Computed values

When the Br_S defect (site 2 of 8) in MoVSn2S8 [P3m1] (1 in 32) is calculated with rVV10, the substitutional energy is -0.6 eV.
We ran DFT (r2SCAN) on the neutral Vac_Te defect (site 2 of 5) in ordered Cd0.2Zn0.8Te [Cm] (30-atom cell) and found that its average nearest-neighbor outward relaxation at the defect site is -0.176 angstrom and its displacement d_max of the most displaced host atom is 0.852 angstrom.
When BaAu2AgGa [I-4m2] is calculated with DFT (r2SCAN), the E_f is -0.5 eV/atom.
We ran DFT (LDA) on a Cd3S2Te(0 1 0) slab [Fdd2] (19.2 Å film) and found that its electron affinity (EA) is 4.8 eV.